Computed values

Q: What does RPBE at r²SCAN's lattice give for a vacancy–nitrogen defect pair (Va_O–N_O) in OZn (charge state +2, Cs symmetry)?
A: The average N–Zn bond length over 2 bonds to the defect N is 1.891 Å.